HfZnIn2 (space group P4/mmm) by RPA@r2SCAN -> E_form -0.2 eV/atom
LiYS2 (space group P3m1) by r2SCAN -> calculated band-gap energy 3.0 eV
ordered Ga0.6Al0.4P0.4Sb0.6 (space group R3m) by HSE06 -> calculated minimum direct band gap 0.769 eV
MgCdZn2S4 (space group P3m1) by r2SCAN -> hole effective mass (harmonic mean over directions) 0.601 m_0
Li3Pb (space group Fm-3m), at 3 GPa by BEEF-vdW -> DOS near EF (about ±0.2 eV) 0.298 states/eV per atom, mean Fermi velocity ⟨vF⟩ 8.836 10⁵ m/s
CoCr2SnO6 (space group R3) by r2SCAN -> lowest Γ-point phonon frequency excluding acoustic modes (imaginary reported as negative) 166.8 cm^-1
CaPtGeSi2 (space group I4mm) by r2SCAN -> DOS near EF (about ±0.2 eV) 0.263 states/eV per atom, directionally averaged bare plasma frequency 4.484 eV, free-carrier plasma energy in the ab plane 4.708 eV, free-carrier plasma energy in the c direction 3.998 eV, directionally averaged resistivity–mean free path product 18.95 10⁻¹⁶ Ω m², product of resistivity and electron mean free path in the ab plane 18.05 10⁻¹⁶ Ω m²
MgZnO2 (space group P4/mmm), -1% uniaxial strain along [110] by r2SCAN -> average volume per atom 9 Å³/atom
NiSn (space group P6_3/mmc), on the lattice of AuSn by optB86b-vdW -> magnetization M 0.0 μB/atom
Cs2KMoBrF5 (space group I4mm), +3% biaxial strain in the (001) plane by PBEsol -> average volume per atom 24 Å³/atom
TaV3Si2C2 (space group P3m1) by PBEsol -> average volume per atom 12 Å³/atom
Mg3GaN (space group Pm-3m) by AM05 -> DOS near EF (about ±0.2 eV) 0.310 states/eV per atom